When Hg3O (P3121) is calculated with r2SCAN+rVV10, the crystal density is 12.84 g/cc and the cohesive energy (E_coh) is 1.47 eV/atom.

When InLiK₂As₂ (Ibam, #72) is calculated with HSEsol, the computed direct band gap is 1.52 eV, the crystal density is 3.67 g/cc and the signed distance to the hull of all other phases (positive above) is 18 meV/atom.